First-principles data

| compound | space group | case | functional | remark | result |
|---|---|---|---|---|---|
| V2N | P-31m, no. 162 | diffusion of interstitial F | r²SCAN+rVV10 on rescaled r²SCAN geometries | not checked against measurements; reaching this path from the most stable site may cost more | classical (001) in-plane migration barrier (no ZPE) 0.74 eV; activation energy for migration in the (001) plane including r2SCAN zero-point energy 0.74 eV |
| Ta5N6 | P63/mcm | C migration by the interstitial mechanism, at rest C takes a site of N and pushes that atom out | RPBE on rescaled r²SCAN geometries | not checked against measurements; the real crystal is probably full of vacancies, unlike this ideal one | classical (001) in-plane migration barrier (no ZPE) 3.00 eV; activation energy for migration in the (001) plane including r2SCAN zero-point energy 2.96 eV |
| Ta2AlC | P6_3/mmc, no. 194 | diffusion of interstitial B, stable configuration: substitutional B on the C sublattice plus the ejected C atom | RPBE on rescaled r²SCAN geometries | not checked against measurements; the lowest interstitial has a host atom off its site, which may take a high barrier to reach; in the undisturbed crystal it would dissolve less, bind to vacancies more strongly and perhaps move faster; reaching this path from the most stable site may cost more | classical (001) in-plane migration barrier (no ZPE) 1.29 eV; activation energy for migration in the (001) plane including r2SCAN zero-point energy 1.24 eV |
| Ni2Al3 | P-3m1, no. 164 | diffusion of interstitial F | r2SCAN | not checked against measurements; the barrier within one plane is at rougher settings; one hop wasn't confirmed by a DFT saddle, so a barrier may be higher; reaching this path from the most stable site may cost more | classical (001) in-plane migration barrier (no ZPE) 1.18 eV; zero-point-corrected activation energy for migration in the (001) plane 1.15 eV |
| Ti | P63/mmc | P migration by the interstitial mechanism | RPBE on rescaled r²SCAN geometries | not checked against measurements; reaching this path from the most stable site may cost more | classical (001) in-plane migration barrier (no ZPE) 0.76 eV; activation energy for migration in the (001) plane including r2SCAN zero-point energy 0.74 eV |
| Ti2AlC | P6_3/mmc, no. 194 | diffusion of interstitial He | RPBE on rescaled r²SCAN geometries | not checked against measurements | classical (001) in-plane migration barrier (no ZPE) 0.41 eV; activation energy for migration in the (001) plane including r2SCAN zero-point energy 0.41 eV |
| TaN | P-6m2, no. 187 | diffusion of interstitial S, stable configuration: substitutional S on the N sublattice plus the ejected N atom | PBEsol on rescaled r²SCAN geometries | not checked against measurements; the small cell strains the interstitial, raising its energy; the small cell strains the saddle, raising its energy; a lower path may have been missed | classical (001) in-plane migration barrier (no ZPE) 4.45 eV; activation energy for migration in the (001) plane including r2SCAN zero-point energy 4.43 eV |
| W2C | P-31m | N migration by the interstitial mechanism, at rest N takes a site of C and pushes that atom out | RPBE on rescaled r²SCAN geometries | not checked against measurements; the lowest interstitial has a host atom off its site, which may take a high barrier to reach; in the undisturbed crystal it would dissolve less, bind to vacancies more strongly and perhaps move faster; reaching this path from the most stable site may cost more | classical (001) in-plane migration barrier (no ZPE) 0.99 eV; activation energy for migration in the (001) plane including r2SCAN zero-point energy 0.97 eV |
| MoP | P-6m2, no. 187 | diffusion of interstitial C | PBEsol on rescaled r²SCAN geometries | not checked against measurements | classical (001) in-plane migration barrier (no ZPE) 1.25 eV; activation energy for migration in the (001) plane including r2SCAN zero-point energy 1.25 eV |
| Hf | P6_3/mmc, no. 194 | diffusion of interstitial Cl | r²SCAN+rVV10 on rescaled r²SCAN geometries | not checked against measurements | classical (001) in-plane migration barrier (no ZPE) 2.09 eV; activation energy for migration in the (001) plane including r2SCAN zero-point energy 2.07 eV |